Calculated properties

monoclinic Re$_{2}$Ho$_{2}$C$_{3}$ (0 0 1) (space group C2/m)
functional: r2SCAN meta-GGA
workfunction: 4.54 eV